Crystal; Symmetry; Method; Modulus of rigidity (G) [GPa]; E [GPa]; Lateral contraction ratio ν; Density [g cm⁻³]; Bulk modulus [GPa]; Universal anisotropy index A^U; measured
cubic PdRhCo₄; F-43m, #216; r²SCAN; 82.5; 219; 0.33; 10.1; 209; 0.07; -
monoclinic Sc₄Te₅S; C2/m, #12; r2SCAN+rVV10; 26.1; 65.0; 0.25; 5.11; 42.5; 0.18; -
monoclinic GaSr₂GeAs; P2₁/m, #11; r2SCAN+rVV10; 20.6; 52.3; 0.27; 4.49; 36.7; 0.77; -
tetragonal RhNb₂Hf₂; I4/mmm, #139; r²SCAN; 57.2; 154; 0.34; 11.7; 163; 0.03; -
hexagonal TiZrAsP; P6₃mc, #186; r²SCAN; 86.8; 215; 0.24; 5.70; 135; 0.49; -
NbMnSb; F-43m; r²SCAN; 70.2; 174; 0.24; 7.96; 110; 0.00; -
kesterite-type ZnAg₂GeS₄; -; r²SCAN; 18.6; 50.9; 0.37; 4.66; 65.5; 0.69; ZnAg2GeS4 (tetragonal): density 4.6799 g/cm³ (calculated from X-ray cell)
monoclinic Al₉Mn₃Y; C2/m, #12; r²SCAN; 71.2; 170; 0.19; 4.03; 92.4; 0.13; -